Computed values

r2SCAN+rVV10 run on Ag1 As1 Cs2 Se4 [P1̄, No. 2] finished: average atomic basin volume of cesium from Bader analysis = 38.6 Å^3, average atomic basin volume of silver from Bader analysis = 23.4 Å^3, average atomic basin volume of arsenic from Bader analysis = 17.7 Å^3, average atomic basin volume of selenium from Bader analysis = 36.3 Å^3
r2SCAN+rVV10 run on Br2 I1 Sc2 [C2/m, No. 12] finished: average atomic basin volume of scandium from Bader analysis = 16.6 Å^3, average atomic basin volume of iodine from Bader analysis = 43.2 Å^3, average atomic basin volume of bromine from Bader analysis = 36.6 Å^3
r²SCAN run on Ti8C5 [R-3m] finished: average atomic basin volume of titanium from Bader analysis = 11.6 Å^3, average atomic basin volume of carbon from Bader analysis = 13.5 Å^3
r2SCAN+rVV10 run on Br8 Ga2 Pb1 [C2/m, No. 12] finished: average atomic basin volume of lead from Bader analysis = 25.9 Å^3, average atomic basin volume of gallium from Bader analysis = 12.6 Å^3, average atomic basin volume of bromine from Bader analysis = 39.6 Å^3
r²SCAN run on As4 Hf1 Ni1 Pd3 Ti2 [Pm, No. 6] finished: average atomic basin volume of hafnium from Bader analysis = 13.5 Å^3, average atomic basin volume of titanium from Bader analysis = 10.4 Å^3, average atomic basin volume of nickel from Bader analysis = 12.9 Å^3, average atomic basin volume of palladium from Bader analysis = 18.0 Å^3, average atomic basin volume of arsenic from Bader analysis = 20.2 Å^3
r2SCAN+rVV10 run on As1 Ba2 Pd2 Sb1 [P6̄m2, No. 187] finished: average atomic basin volume of barium from Bader analysis = 27.3 Å^3, average atomic basin volume of palladium from Bader analysis = 25.6 Å^3, average atomic basin volume of antimony from Bader analysis = 32.9 Å^3, average atomic basin volume of arsenic from Bader analysis = 28.3 Å^3
r²SCAN run on Ca2MnPt3Si4 [P-4m2] finished: average atomic basin volume of calcium from Bader analysis = 12.8 Å^3, average atomic basin volume of manganese from Bader analysis = 13.3 Å^3, average atomic basin volume of platinum from Bader analysis = 25.9 Å^3, average atomic basin volume of silicon from Bader analysis = 14.1 Å^3
r²SCAN run on Mg2 N6 Nb3 Zr1 [C2/m, No. 12] finished: average atomic basin volume of magnesium from Bader analysis = 4.5 Å^3, average atomic basin volume of zirconium from Bader analysis = 10.7 Å^3, average atomic basin volume of niobium from Bader analysis = 10.9 Å^3, average atomic basin volume of nitrogen from Bader analysis = 12.7 Å^3
r2SCAN+rVV10 run on Cl1 Hg1 I1 In2 [C2/m, No. 12] finished: average atomic basin volume of mercury from Bader analysis = 33.4 Å^3, average atomic basin volume of indium from Bader analysis = 27.1 Å^3, average atomic basin volume of iodine from Bader analysis = 42.8 Å^3, average atomic basin volume of chlorine from Bader analysis = 30.5 Å^3
r²SCAN run on Y2Ag2Sn3 [Cmcm] finished: average atomic basin volume of yttrium from Bader analysis = 18.1 Å^3, average atomic basin volume of silver from Bader analysis = 21.1 Å^3, average atomic basin volume of tin from Bader analysis = 30.3 Å^3
r²SCAN run on Co1 Mo2 Pt1 [Pmmm, No. 47] finished: average atomic basin volume of molybdenum from Bader analysis = 13.6 Å^3, average atomic basin volume of cobalt from Bader analysis = 11.8 Å^3, average atomic basin volume of platinum from Bader analysis = 18.0 Å^3
r²SCAN run on C2 Ga2 Nb1 V3 [P3m1, No. 156] finished: average atomic basin volume of niobium from Bader analysis = 13.3 Å^3, average atomic basin volume of vanadium from Bader analysis = 9.5 Å^3, average atomic basin volume of gallium from Bader analysis = 18.3 Å^3, average atomic basin volume of carbon from Bader analysis = 10.7 Å^3
r2SCAN+rVV10 run on tin diselenide [I4̄2d, No. 122] finished: average atomic basin volume of tin from Bader analysis = 21.1 Å^3, average atomic basin volume of selenium from Bader analysis = 35.1 Å^3
r2SCAN+rVV10 run on Br2 La4 Os1 Pt1 [P2/m, No. 10] finished: average atomic basin volume of lanthanum from Bader analysis = 24.4 Å^3, average atomic basin volume of osmium from Bader analysis = 33.0 Å^3, average atomic basin volume of platinum from Bader analysis = 34.0 Å^3, average atomic basin volume of bromine from Bader analysis = 36.3 Å^3
r²SCAN run on Au1 Ir1 Zr2 [P4/mmm, No. 123] finished: average atomic basin volume of zirconium from Bader analysis = 13.8 Å^3, average atomic basin volume of iridium from Bader analysis = 22.9 Å^3, average atomic basin volume of gold from Bader analysis = 24.0 Å^3
r²SCAN run on Ni2 Pu1 Rb2 S4 [C2/m, No. 12] finished: average atomic basin volume of rubidium from Bader analysis = 27.1 Å^3, average atomic basin volume of nickel from Bader analysis = 12.8 Å^3, average atomic basin volume of plutonium from Bader analysis = 19.3 Å^3, average atomic basin volume of sulfur from Bader analysis = 27.8 Å^3
r²SCAN run on C1 Er5 Ge3 [P6₃/mcm, No. 193] finished: average atomic basin volume of erbium from Bader analysis = 16.5 Å^3, average atomic basin volume of germanium from Bader analysis = 31.5 Å^3, average atomic basin volume of carbon from Bader analysis = 16.8 Å^3
r²SCAN run on Al4 Mn1 Ni3 [P4/mmm, No. 123] finished: average atomic basin volume of manganese from Bader analysis = 15.8 Å^3, average atomic basin volume of nickel from Bader analysis = 17.9 Å^3, average atomic basin volume of aluminum from Bader analysis = 7.1 Å^3
r2SCAN+U+rVV10 run on NH₄FePO₄·H₂O [Pc, No. 7] finished: average atomic basin volume of nitrogen from Bader analysis = 16.3 Å^3, average atomic basin volume of hydrogen from Bader analysis = 2.2 Å^3, average atomic basin volume of iron from Bader analysis = 9.8 Å^3, average atomic basin volume of phosphorus from Bader analysis = 2.8 Å^3, average atomic basin volume of oxygen from Bader analysis = 15.2 Å^3
r²SCAN run on Ba4 Mg1 Na3 [P4/mmm, No. 123] finished: average atomic basin volume of sodium from Bader analysis = 43.2 Å^3, average atomic basin volume of barium from Bader analysis = 52.1 Å^3, average atomic basin volume of magnesium from Bader analysis = 61.1 Å^3
r²SCAN run on Ca4In2Ga [R-3m] finished: average atomic basin volume of calcium from Bader analysis = 17.3 Å^3, average atomic basin volume of indium from Bader analysis = 56.3 Å^3, average atomic basin volume of gallium from Bader analysis = 34.2 Å^3
r²SCAN run on As1 Mn1 Rh1 [P6̄2m, No. 189] finished: average atomic basin volume of manganese from Bader analysis = 11.3 Å^3, average atomic basin volume of rhodium from Bader analysis = 16.7 Å^3, average atomic basin volume of arsenic from Bader analysis = 17.0 Å^3
r²SCAN run on Ni2 Si3 Zr3 [Cmcm, No. 63] finished: average atomic basin volume of zirconium from Bader analysis = 14.5 Å^3, average atomic basin volume of nickel from Bader analysis = 14.2 Å^3, average atomic basin volume of silicon from Bader analysis = 17.5 Å^3
r2SCAN+U run on Co1 F9 Ga2 [C2/m, No. 12] finished: average atomic basin volume of cobalt from Bader analysis = 7.1 Å^3, average atomic basin volume of gallium from Bader analysis = 6.3 Å^3, average atomic basin volume of fluorine from Bader analysis = 14.6 Å^3
r²SCAN run on Ga6 Mn1 Tb2 [Fm3̄m, No. 225] finished: average atomic basin volume of terbium from Bader analysis = 17.6 Å^3, average atomic basin volume of manganese from Bader analysis = 13.6 Å^3, average atomic basin volume of gallium from Bader analysis = 19.5 Å^3
r2SCAN+rVV10 run on Nb2 S6 V1 [C2/m, No. 12] finished: average atomic basin volume of niobium from Bader analysis = 11.8 Å^3, average atomic basin volume of vanadium from Bader analysis = 9.4 Å^3, average atomic basin volume of sulfur from Bader analysis = 24.3 Å^3
r²SCAN run on Ge3 Rh1 Sr1 [I4mm, No. 107] finished: average atomic basin volume of strontium from Bader analysis = 18.1 Å^3, average atomic basin volume of rhodium from Bader analysis = 21.6 Å^3, average atomic basin volume of germanium from Bader analysis = 20.3 Å^3
r2SCAN+rVV10 run on C10H12Br4O [P21] finished: average atomic basin volume of carbon from Bader analysis = 8.0 Å^3, average atomic basin volume of hydrogen from Bader analysis = 6.1 Å^3, average atomic basin volume of oxygen from Bader analysis = 15.5 Å^3, average atomic basin volume of bromine from Bader analysis = 34.7 Å^3
r²SCAN run on Cr8 Nb3 Ti1 [P3m1, No. 156] finished: average atomic basin volume of titanium from Bader analysis = 10.2 Å^3, average atomic basin volume of niobium from Bader analysis = 15.0 Å^3, average atomic basin volume of chromium from Bader analysis = 13.6 Å^3
r²SCAN run on Ga2 Pd7 Y1 [I4/mmm, No. 139] finished: average atomic basin volume of yttrium from Bader analysis = 13.2 Å^3, average atomic basin volume of palladium from Bader analysis = 18.6 Å^3, average atomic basin volume of gallium from Bader analysis = 11.6 Å^3
r²SCAN run on B2 O6 Sr1 Ti1 [R3̄, No. 148] finished: average atomic basin volume of strontium from Bader analysis = 16.8 Å^3, average atomic basin volume of titanium from Bader analysis = 6.8 Å^3, average atomic basin volume of boron from Bader analysis = 1.6 Å^3, average atomic basin volume of oxygen from Bader analysis = 14.3 Å^3
r²SCAN run on SrCaLa2Ni [P4/mmm] finished: average atomic basin volume of strontium from Bader analysis = 32.9 Å^3, average atomic basin volume of calcium from Bader analysis = 19.9 Å^3, average atomic basin volume of lanthanum from Bader analysis = 46.7 Å^3, average atomic basin volume of nickel from Bader analysis = 37.5 Å^3